Simulation summary

formula	space group	method	result
α-Zn2V2O7	C2/c	DFT-r2SCAN	optical dielectric constant 4.15; min. optical phonon freq. 74 cm^-1; maximum phonon frequency ω_max at Γ (with NAC) 997 cm^-1; reciprocal effective permittivity for polarons (1/ε∞ − 1/ε0) 0.135
KNa2VO4	I-42m	DFT-r2SCAN	optical dielectric constant 2.71; min. optical phonon freq. 123 cm^-1; maximum phonon frequency ω_max at Γ (with NAC) 890 cm^-1; reciprocal effective permittivity for polarons (1/ε∞ − 1/ε0) 0.225
alpha-zirconium nitride iodide	-	DFT-r2SCAN	optical dielectric constant 5.96
BiKO₆Ti₂	R3	DFT-HSE06	optical dielectric constant 5.17; lowest Γ-point optical vibrational wavenumber -18 cm^-1; maximum phonon frequency ω_max at Γ (with NAC) 872 cm^-1